{"formula": "Ti4PtLi", "sg": "P4/mmm", "xc": "PBEsol", "lowest Γ-point phonon frequency excluding acoustic modes (imaginary reported as negative) [cm⁻¹]": 115.9}
{"formula": "Sc2InGaO6", "sg": "P-3m1", "case": "-3% uniaxial strain along [0001]", "xc": "WC", "calculated minimum direct energy gap [eV]": 2.091}
{"formula": "CoPd3", "sg": "P4/mmm", "case": "+2% biaxial strain in the (001) plane", "xc": "SOGGA", "DOS within ~0.2 eV of EF [states/eV per atom]": 1.063, "mean carrier speed at the Fermi energy [10⁵ m/s]": 3.320, "spin polarisation near the Fermi level [%]": -57.43, "maximum local spin moment [μB]": 2.059, "mean in-plane stress σ∥ (positive = tensile) [GPa]": 3.897, "experiment": "unstrained CoPd3 (phase not stated): ordered moment 2 μB (for Co, neutron diffraction)"}
{"formula": "SnCo2Rh", "sg": "P4/mmm", "xc": "PBEsol+SOC", "magnetic moment [μ_B/atom]": 0.8}
{"formula": "stannite Cu2HgSnSe4", "sg": "I-42m", "case": "+1% uniaxial strain along [110]", "xc": "PBEsol", "lowest Γ-point phonon frequency excluding acoustic modes (imaginary reported as negative) [cm⁻¹]": 35.76}
{"formula": "Zr3SiC", "sg": "Pm-3m", "xc": "SevenNet-l3i5 (machine-learned potential)", "remark": "without LO-TO splitting", "highest optical phonon frequency at Γ [cm⁻¹]": 353}
{"formula": "Ag2LaPtGa", "sg": "I4mm", "case": "on the lattice of Mg2LaPtGa", "xc": "r2SCAN", "electrical resistivity at 300 K [uOhm cm]": 29}
{"formula": "Al2InScN4", "sg": "P-4m2", "case": "at p = 5 GPa", "xc": "PET-OMat-S+D3(BJ) (machine-learned potential)", "average volume per atom [Å^3/atom]": 12}
{"formula": "Ga2Au2HfBa", "sg": "P-6m2", "xc": "PET-OMat-S (machine-learned potential)", "formation energy from the elements [eV/atom]": -0.6}
{"formula": "Cd2GeS4", "sg": "I-42m", "xc": "r2SCAN", "density ρ [g/cc]": 3.974, "average nearest-neighbor distance [Å]": 2.313, "cell length a [Å]": 5.988, "lattice parameter c [Å]": 9.920, "⟨dNN⟩ (Cd site, 4-fold coordination) [Å]": 2.546}
{"formula": "AuAg2Zn", "sg": "P4/mmm", "case": "on the lattice of AuCu2Zn", "xc": "PET-OMat-S (machine-learned potential)", "remark": "without LO-TO splitting", "highest optical phonon frequency at Γ [cm⁻¹]": 249}
{"formula": "Al2Cu3Mo", "sg": "P4/mmm", "xc": "BEEF-vdW", "formation energy from the elements [eV/atom]": 0.0}